First-principles data

Experiment gives Ca5(AsO4)3F (svabite, P63/m) a refractive index of 1.706 (single crystal, at 589 nm, in the basal plane, natural mineral). At the r²SCAN shifted to the HSE06 gap level, triclinic Ca5(AsO4)3F apatite shows a refractive index at long wavelengths of 1.71, an electronic permittivity of 2.94, a refractive index at 589 nm of 1.73, a birefringence at long wavelengths of 0.018, a birefringence at 589 nm of 0.019 and a Abbe number of 58.
According to r²SCAN+rVV10 shifted to the HSE06 gap, C10H19Cl2N5O2 (P21, no. 4) has a refractive index at long wavelengths of 1.63, an electronic permittivity of 2.67, a refractive index at 589 nm of 1.65, a birefringence at long wavelengths of 0.059, a birefringence at 589 nm of 0.061 and a Abbe number of 44.
According to r²SCAN shifted to the HSE06 gap, Zn(AsF6)F (Imma, no. 74) has a refractive index at long wavelengths of 1.40, an electronic permittivity of 1.97, a refractive index at 589 nm of 1.41, a birefringence at long wavelengths of 0.008, a birefringence at 589 nm of 0.008 and a Abbe number of 90.
According to r²SCAN+rVV10 shifted to the HSE06 gap, C14H34CuN4O18S2 (P-1, no. 2) has a refractive index at long wavelengths of 1.60, an electronic permittivity of 2.55, a refractive index at 589 nm of 1.62, a birefringence at long wavelengths of 0.213, a birefringence at 589 nm of 0.230 and a Abbe number of 48.
At the r²SCAN+U+rVV10 shifted to the HSE06 gap level, cadmium iron iodide (CdFe2I8) (C2/m, no. 12) shows a refractive index at long wavelengths of 2.29, an electronic permittivity of 5.25, a refractive index at 589 nm of 2.91, a birefringence at long wavelengths of 0.171, a birefringence at 589 nm of 0.557 and an onset of direct absorption at 1 per μm of 2.13 eV.
According to r²SCAN shifted to the HSE06 gap, Na6PoO6 (R-3, no. 148) has a refractive index at long wavelengths of 1.78, an electronic permittivity of 3.15, a refractive index at 589 nm of 1.85, a birefringence at long wavelengths of 0.046, a birefringence at 589 nm of 0.055 and a Abbe number of 12.
According to r²SCAN+U shifted to the HSE06 gap, magnesium iron niobium oxide (Mg2FeNbO6) (R3, no. 146) has a refractive index at long wavelengths of 2.08, an electronic permittivity of 4.35, a refractive index at 589 nm of 2.15, a birefringence at long wavelengths of 0.070, a birefringence at 589 nm of 0.076 and a Abbe number of 22.
According to r²SCAN+rVV10 shifted to the HSE06 gap, Rb3Re2OBr10 (I4/mmm, no. 139) has a refractive index at long wavelengths of 2.19, an electronic permittivity of 4.79, a refractive index at 589 nm of 2.53, a birefringence at long wavelengths of 0.307, a birefringence at 589 nm of 0.748 and an onset of direct absorption at 1 per μm of 1.13 eV.
At the r²SCAN+rVV10 shifted to the HSE06 gap level, strontium aluminum chloride (SrAl2Cl8) (I41/acd, no. 142) shows a refractive index at long wavelengths of 1.62, an electronic permittivity of 2.61, a refractive index at 589 nm of 1.63, a birefringence at long wavelengths of 0.004, a birefringence at 589 nm of 0.004 and a Abbe number of 51.
According to r²SCAN shifted to the HSE06 gap, HP-KB3O5 has a refractive index at long wavelengths of 1.58, an electronic permittivity of 2.51, a refractive index at 589 nm of 1.59, a birefringence at long wavelengths of 0.066, a birefringence at 589 nm of 0.067 and a Abbe number of 94.
At the r²SCAN shifted to the HSE06 gap level, RbGeB3O7 (Pna21, no. 33) shows a refractive index at long wavelengths of 1.57, an electronic permittivity of 2.45, a refractive index at 589 nm of 1.58, a birefringence at long wavelengths of 0.017, a birefringence at 589 nm of 0.018 and a Abbe number of 75.
According to r²SCAN+rVV10 shifted to the HSE06 gap, Ac4N2Te2S (C2/m, no. 12) has a refractive index at long wavelengths of 2.62, an electronic permittivity of 6.85, a refractive index at 589 nm of 2.96, a birefringence at long wavelengths of 0.068, a birefringence at 589 nm of 0.238 and an onset of direct absorption at 1 per μm of 2.02 eV.